Calculated properties

Within r²SCAN (VASP), Na_i at the (0001) single Shockley SF (3,1) in CSi (P63mc) (4H polytype, Zhdanov symbol read towards the Si-terminated face, charge state q = +1) (remark: not checked against measurements; uncertain by about 0.005 eV from the potential step across the fault) is found to have a segregation energy (on the lowest site in or beside the fault, negative if bound, from the side of the polar fault on which the guest's energy is lower) of 0.006 eV.

Ru-site Sn at the energy barrier top for 1/3[1-100] shear on (0001) in Ru (P63/mmc) was studied in RPBE on r²SCAN geometries (remark: not checked against measurements; the reference site may not be converged), where its segregation energy (on the site nearest the fault plane, negative if bound) equals -0.764 eV.